{"compound": "orthorhombic ordered Mg0.4Cd0.2Zn0.4Se", "space_group": "No. 44", "method": "a fit to the RPA's screening (on r2SCAN's bands)", "inverse range of the screening [Å⁻¹]": 1.18}
{"compound": "rhombohedral SbSiTe3", "space_group": "No. 148", "method": "optB86b-vdW", "density [g/cm³]": 5.51, "energy above competing phases [meV/atom]": -29}
{"compound": "ZrTaC2", "space_group": "R-3m", "system": "(10-14) surface", "method": "PET-MAD, on structures that it relaxed and DFT didn't", "remark": "on (10−14), O next to Zr, H to C", "energy of H2O's fragments side by side by a learned potential, which relaxed the structures [eV]": -1.21}
{"compound": "Ruddlesden–Popper Ba3Sn2O7", "system": "(001) slab", "method": "HSE06, as a correction to r2SCAN+rVV10", "ionisation energy by HSE06 [eV]": 4.76, "electron affinity by HSE06 [eV]": 1.13}